Calculations on a nickel-for-manganese substitution (next to 1 Co, 8 Fe and 5 Mn) in MnFeCoPt [P4mm] (16.7% Ni) with TM yield a DOS within ~0.4 eV of EF of 0.965 states/eV per atom, a spin polarization near the Fermi level of -9.27 %, a net spin magnetisation per cell of 42.62 Bohr magnetons and a largest local magnetic moment (spin contribution) of 3.180 Bohr magnetons. Calculations on the Ta4NbC4(001) surface [I4/m] (4.4 Å film) with HISS+SOC (remark: doubtful: it includes the strain energy of another functional's geometry) yield a surface formation energy of 2.27 J/m2. With PBEsol, we obtain for a selenium-for-sulfur substitution (next to 3 Cd and 1 Mn) in Cd4MnS5 [I-4] (1 in 15) a net spin magnetisation per cell of 15 Bohr magnetons and a largest local magnetic moment (spin contribution) of 4.126 Bohr magnetons. With PBEsol+D3(BJ), we obtain for the NaCdAs(001) surface [Pnma] (8.0 Å film) (remark: doubtful: it includes the strain energy of another functional's geometry) a surface formation energy of 0.79 J/m2. Calculations on a neutral fluorine interstitial defect in ScIn2Ga2N5 [R3m] (30-atom cell) with HSE06 yield a calculated largest spacing between adjacent energy levels near the Fermi level of 1.849 eV and a calculated HOMO-LUMO energy gap ΔEHL of 0.000 eV. Calculations on a neutral zinc-site vacancy (site 2 of 2) in Ca4Zn3In [I4/mmm] (32-atom cell, from the pure elements) with MACE-MPA-0 (machine-learned potential) yield a formation energy of 0.75 eV. With LDA, we obtain for a titanium-for-cobalt substitution in CoSn2 [I4/mcm] (1 in 8) (remark: doubtful: it includes the strain energy of another functional's geometry) a substitution energy of -0.49 eV. Calculations on an iron-for-cobalt substitution (site 1 of 2) in Co2AuSn [Pmmm] (under +1% of biaxial strain in the (100) plane ({110} on the underlying tetragonal axes), 1 in 16) with PBEsol yield a lattice parameter a of 3.556 Å, a cell length b of 3.965 Å, a unit cell dimension c of 4.033 Å, a doped-site bond distance d_avg, averaged over the 12 nearest neighbours of 2.734 Å and a per-atom volume change ΔV/V0 of 0.223 %. With r2SCAN, we obtain for TiVNi2Si2Ge2 [Fmmm] a density of 6.715 g/cc, a mean distance to the closest neighbouring atom of 2.523 Å, a lattice parameter a of 6.939 Å, a cell length b of 7.328 Å, a unit cell dimension c of 8.123 Å and a Si–neighbour distance averaged over the 12 closest atoms of 2.643 Å. Calculations on a barium-for-strontium substitution in Sr2TiRuO6 [Fm-3m] (1 in 8) with r2SCAN+rVV10 (remark: doubtful) yield a DOS within ~0.4 eV of EF of 0.229 states/eV per atom. Calculations on LaAlGe2 [Cmcm] with PBEsol yield a formation energy from the elements of -0.54 eV atom⁻¹. Calculations on a tantalum-for-tungsten substitution in WIr3 [Pm-3m] (1 in 8) with MS2 (remark: doubtful: it includes the strain energy of another functional's geometry) yield a substitution energy of -1.71 eV. With HSE06, we obtain for the Zr2NbRh(110) surface [P4/mmm] (9.3 Å film) a DOS within ~0.2 eV of EF of 0.710 states/eV per atom. Calculations on an antimony-for-selenium substitution (next to 4 Zn) in HgZn3Se2Te2 [P3m1] (1 in 8) with HSE06 (remark: doubtful: it includes the strain energy of another functional's geometry) yield a substitution energy of 2.22 eV. Calculations on a lead-for-gallium substitution (site 3 of 4) in Ga4AlN2P3 [R3m] (1 in 12) with vdW-DF3-opt2 yield a DOS within ~0.4 eV of EF of 0.175 states/eV per atom. With HISS, we obtain for Ba substituting for La in KLaTi2O6 [Imm2] (1 in 4) a calculated HOMO-LUMO energy gap ΔEHL of 0.000 eV.